First-principles data

crystal  case  theory  remark  mean Born effective charge of Ti [e]  mean Born effective charge of Hf [e]  mean Born effective charge of Zr [e]  mean Born effective charge of O [e]
Ti-substituted Hf0.5Zr0.5O2 (monoclinic, P21/c) with a Ti cation fraction of 6.25%  polar-phase (111) in-plane lattice, ε∥ = -2%, this phase in its lowest-energy epitaxial orientation, single quasirandom Hf15Zr15Ti2O64 supercell  r2SCAN+rVV10  the monoclinic phase is strongly distorted  5.27  5.22  5.31  -2.63